Calculated properties

[r²SCAN] orthorhombic Sr2Au2Sn [Immm, no. 71]: Vzz at the Au nucleus = 37.3 ×10²¹ V/m², quadrupole asymmetry parameter for gold = 0.13
[r²SCAN] orthorhombic VIr2Pt [Ama2, no. 40]: Vzz at the Pt nucleus = 4.16 ×10²¹ V/m², quadrupole asymmetry parameter for platinum = 0.11
[r²SCAN] KPt4Ge4 [I422]: Vzz at the Pt nucleus = 26.7 ×10²¹ V/m², quadrupole asymmetry parameter for platinum = 0.22
[r²SCAN] NaAuC2 [P4/mmm]: Vzz at the Au nucleus = -95.2 ×10²¹ V/m², quadrupole asymmetry parameter for gold = 0.00
[r²SCAN] tetragonal Ba2AuAl7 [P-4m2, no. 115]: Vzz at the Au nucleus = -10.1 ×10²¹ V/m², quadrupole asymmetry parameter for gold = 0.00
[r²SCAN] tetragonal YAuZnGa2 [I-4m2, no. 119]: Vzz at the Au nucleus = -8.44 ×10²¹ V/m², quadrupole asymmetry parameter for gold = 0.00, Au NQCC (absolute value) = 112 MHz, highest NQR transition frequency for Au = 55.8 MHz
[r2SCAN+rVV10] tetragonal ZnAuTe2 [I-42d, no. 122]: Vzz at the Au nucleus = 2.15 ×10²¹ V/m², quadrupole asymmetry parameter for gold = 0.00
[r²SCAN] monoclinic Sr3Au2Ge4 [C2/m, no. 12]: Vzz at the Au nucleus = 30.6 ×10²¹ V/m², quadrupole asymmetry parameter for gold = 0.01, Au NQCC (absolute value) = 404 MHz, highest NQR transition frequency for Au = 202 MHz
[r²SCAN] monoclinic La3Cu4Au2 [C2/m, no. 12]: Vzz at the Au nucleus = 29.8 ×10²¹ V/m², quadrupole asymmetry parameter for gold = 0.14, Au NQCC (absolute value) = 394 MHz, highest NQR transition frequency for Au = 198 MHz
[r²SCAN] Pd2AuBi2 [P4/mbm]: Vzz at the Au nucleus = 18.8 ×10²¹ V/m², quadrupole asymmetry parameter for gold = 0.00
[r²SCAN] monoclinic Sc2IrGe [P21/m, no. 11]: Vzz at the Ir nucleus = 34.8 ×10²¹ V/m², quadrupole asymmetry parameter for iridium = 0.29, Ir NQCC (absolute value) = 687 MHz, highest NQR transition frequency for Ir = 348 MHz
[r²SCAN] orthorhombic La5IrSn2 [Pbam, no. 55]: Vzz at the Ir nucleus = 49.6 ×10²¹ V/m², quadrupole asymmetry parameter for iridium = 0.08, Ir NQCC (absolute value) = 978 MHz, highest NQR transition frequency for Ir = 489 MHz
[r²SCAN] tetragonal Mg4Au [I4/m, no. 87]: Vzz at the Au nucleus = 3.64 ×10²¹ V/m², quadrupole asymmetry parameter for gold = 0.00
[r²SCAN] tetragonal LaPd8Au4 [I4/mmm, no. 139]: Vzz at the Au nucleus = 12.1 ×10²¹ V/m², quadrupole asymmetry parameter for gold = 0.71
[r2SCAN+U+rVV10] monoclinic MnAuBr6 [C2/m, no. 12]: Vzz at the Mn nucleus = -1.32 ×10²¹ V/m², quadrupole asymmetry parameter for manganese = 0.61, Mn NQCC (absolute value) = 10.5 MHz, highest NQR transition frequency for Mn = 2.97 MHz, Vzz at the Au nucleus = 4.64 ×10²¹ V/m², quadrupole asymmetry parameter for gold = 0.10
[r²SCAN] orthorhombic MgAg14Au [Amm2, no. 38]: Vzz at the Au nucleus = 7.35 ×10²¹ V/m², quadrupole asymmetry parameter for gold = 0.05, Au NQCC (absolute value) = 97.3 MHz, highest NQR transition frequency for Au = 48.7 MHz
[r²SCAN] tetragonal SrPtIn3 [I4mm, no. 107]: Vzz at the Pt nucleus = -4.21 ×10²¹ V/m², quadrupole asymmetry parameter for platinum = 0.00
[r²SCAN] orthorhombic Nb12AuSn3 [Pmmm, no. 47]: Vzz at the Au nucleus = 5.09 ×10²¹ V/m², quadrupole asymmetry parameter for gold = 0.14, Au NQCC (absolute value) = 67.3 MHz, highest NQR transition frequency for Au = 33.8 MHz
[r²SCAN] monoclinic NbPd2Pt2 [C2/m, no. 12]: Vzz at the Pt nucleus = -8.72 ×10²¹ V/m², quadrupole asymmetry parameter for platinum = 0.92
[r²SCAN] BaIr2Zn2 [I4/mmm]: Vzz at the Ir nucleus = 8.58 ×10²¹ V/m², quadrupole asymmetry parameter for iridium = 0.00
[r²SCAN] monoclinic NiPt2Te4 [C2/m, no. 12]: Vzz at the Pt nucleus = -2.95 ×10²¹ V/m², quadrupole asymmetry parameter for platinum = 0.68
[r²SCAN] HfPt5Al [P4/mmm]: Vzz at the Hf nucleus = -5.92 ×10²¹ V/m², Hf NQCC (absolute value) = 482 MHz, highest NQR transition frequency for Hf = 103 MHz
[r²SCAN] orthorhombic PtSn [Pnma, no. 62]: Vzz at the Pt nucleus = 3.37 ×10²¹ V/m², quadrupole asymmetry parameter for platinum = 0.41
[r²SCAN] Ba2HgF6 [Immm]: Vzz at the Hg nucleus = -4.57 ×10²¹ V/m², quadrupole asymmetry parameter for mercury = 0.34
[r²SCAN] orthorhombic La2IrGa3 [Fmmm, no. 69]: Vzz at the Ir nucleus = 45.1 ×10²¹ V/m², quadrupole asymmetry parameter for iridium = 0.02, Ir NQCC (absolute value) = 890 MHz, highest NQR transition frequency for Ir = 445 MHz
[r2SCAN+rVV10] triclinic Tl2AuSbBr6 [P1, no. 1]: Vzz at the Au nucleus = -34.1 ×10²¹ V/m², quadrupole asymmetry parameter for gold = 0.21, Au NQCC (absolute value) = 450 MHz, highest NQR transition frequency for Au = 227 MHz
[r²SCAN] rhombohedral Pd2PtAu [R3m, no. 160]: Vzz at the Pt nucleus = -3.73 ×10²¹ V/m², quadrupole asymmetry parameter for platinum = 0.00, Vzz at the Au nucleus = 2.22 ×10²¹ V/m², quadrupole asymmetry parameter for gold = 0.00, Au NQCC (absolute value) = 29.4 MHz, highest NQR transition frequency for Au = 14.7 MHz
[r²SCAN] tetragonal TiIr4Zn2Sn [P4/mmm, no. 123]: Vzz at the Ir nucleus = 11.3 ×10²¹ V/m², quadrupole asymmetry parameter for iridium = 0.19
[r²SCAN] orthorhombic Sc2PtZn3 [Fmmm, no. 69]: Vzz at the Pt nucleus = 39.8 ×10²¹ V/m², quadrupole asymmetry parameter for platinum = 0.05
[r²SCAN] rhombohedral La6CoRh2Pt [R3, no. 146]: Vzz at the Pt nucleus = -13.8 ×10²¹ V/m², quadrupole asymmetry parameter for platinum = 0.00
[r2SCAN+rVV10] rhombohedral CaHgGa2Cl8 [R-3, no. 148]: Vzz at the Hg nucleus = 1.65 ×10²¹ V/m², quadrupole asymmetry parameter for mercury = 0.00, Hg NQCC (absolute value) = 15.4 MHz, highest NQR transition frequency for Hg = 7.70 MHz
[r²SCAN] CsAuGa2 [Cmcm]: Vzz at the Au nucleus = 23.8 ×10²¹ V/m², quadrupole asymmetry parameter for gold = 0.07